DFT results

Calculations on Ca6Cu3N5 in P42mc with DFT (r2SCAN) yield an in-plane (ab) hole effective mass of 8.0 m_e and a hole effective mass along the c axis of 4.1 m_e. With r²SCAN+U, we obtain for MgV3O4F4 in Pm an average volume per atom of 11.6 Å3/atom. With DFT (r2SCAN), we obtain for V2CrSi in Ama2 a N_3d(EF) of V in states/(eV·V atom) of 0.57, a N_3d(EF) of Cr in states/(eV·Cr atom) of 0.51 and a N_3p(EF) of Si in states/(eV·Si atom) of 0.053. With DFT (r2SCAN), we obtain for SrMg2Zn in Cmcm an elastic constant C44 of 13.9 GPa, an elastic constant C55 of 36.7 GPa and an elastic constant C66 of 27.4 GPa. With hybrid DFT (HSE06), we obtain for IrCl4F6 in P2_1/c a calculated Eg^dir of 0.21 eV. Calculations on KMo3Se3 in P6_3/m with DFT (r2SCAN) yield an average volume per atom of 23.4 Å3/atom. Calculations on Sr2MgIn3Al4 in P-4m2 with DFT (r2SCAN) yield a N_4d(EF) of Sr in states/(eV·Sr atom) of 0.21, a N_5s(EF) of In in states/(eV·In atom) of 0.021, a N_5p(EF) of In in states/(eV·In atom) of 0.14 and a N_3p(EF) of Al in states/(eV·Al atom) of 0.21. Calculations on Hf3Zr3RhBi2 in P-62m with DFT (r2SCAN) yield a N_5d(EF) of Hf in states/(eV·Hf atom) of 0.69, a N_4d(EF) of Zr in states/(eV·Zr atom) of 0.82, a N_4d(EF) of Rh in states/(eV·Rh atom) of 0.33, a N_6s(EF) of Bi in states/(eV·Bi atom) of 0.006 and a N_6p(EF) of Bi in states/(eV·Bi atom) of 0.043. With DFT (r2SCAN), we obtain for Ca2Cu2In in Immm a N_3d(EF) of Ca in states/(eV·Ca atom) of 0.30, a N_3d(EF) of Cu in states/(eV·Cu atom) of 0.064, a N_5s(EF) of In in states/(eV·In atom) of 0.029 and a N_5p(EF) of In in states/(eV·In atom) of 0.69. Calculations on Ti2Ni9In in P4/mmm with DFT (r2SCAN) yield a minimum Ti–Ni interatomic distance of 2.49 Å, a minimum Ni–Ni interatomic distance of 2.51 Å and a minimum Ni–In interatomic distance of 2.56 Å. Calculations on C4H6ON2S2 in P-1 with r²SCAN+rVV10 yield a hull distance of 267 meV per atom, a cohesive energy (E_coh) of 4.34 eV per atom and a density ρ of 1.61 g/cc. Calculations on ordered Rb0.5Li0.5TlCl4 in R32 with r²SCAN + SOC yield a spin splitting of the valence band of 14 meV, a valence-band spin-splitting constant of 0.13 eV Å and a conduction-electron spin splitting of 0.00 meV. Calculations on CsTlCaBr6 in P312 with hybrid DFT (HSE06) yield a calculated band gap of 2.82 eV. Calculations on SmYbSe3 in Cmcm with r²SCAN+rVV10 yield an occupation n_5d per Sm atom of 1.8, an occupation n_5d per Yb atom of 1.9, an occupation n_4f per Yb atom of 13.4, a centre of gravity of the occupied Yb 4f states with respect to the Fermi energy of -1.39 eV, an occupation n_4p per Se atom of 4.6 and a centre of gravity of the occupied Se 4p states with respect to the Fermi energy of -2.04 eV. With r²SCAN+U+rVV10, we obtain for ordered Cs1.5K0.5MnCl4 in P-3m1 an energy offset ΔE to the next same-spin valence band of 0.00 eV. Calculations on Mg3In2S6 in P3m1 with hybrid DFT (HSE06) yield a calculated Eg^dir of 2.35 eV and a calculated band gap in the presence of spin-orbit coupling of 2.15 eV.